DFT results

compound	system	theory	remark	result
the aqueous reaction H2O + C2H8O2Si2 (SMILES O[Si]1(O)C[SiH2]C1) → Si(OH)3(CH2SiH2CH3)	undissociated molecules at 1 mol/L in pure water, no explicit solvent	LC-ωPBE-D3(BJ)/SMD//B3LYP-D4	checked against only a few measurements	G(products) − G(reactants) at 25 °C -149.1 kJ/mol
low-cristobalite SiO2(101) carrying 4.9 single (Q³) SiOH groups per 100 Å²	reaction Si-O-H* + Sn(NMe2)4 → Si-O-Sn(NMe2)3* + HNMe2 (next cycle's ligand exchange; following O-H* + SiCl4 → O-SiCl3* + HCl and then O-SiCl3* + H2O → O-SiCl2(OH)* + HCl and then O-SiCl2(OH)* + H2O → O-SiCl(OH)2* + HCl and then O-SiCl(OH)2* + H2O → O-Si(OH)3* + HCl; the grafted Si is bonded to one O of the surface), lateral cell size 1.63 nm²	HSE06-D3(BJ)//r2SCAN+rVV10	r2SCAN+rVV10 missed its lab check on barriers	E(TS) − E(adsorbed reactants) 0.43 eV; TS energy relative to isolated reactants -1.06 eV; reverse barrier from the adsorbed products 0.83 eV; overall activation energy (maximum energy increase from any state to any later state, including desorption) 0.65 eV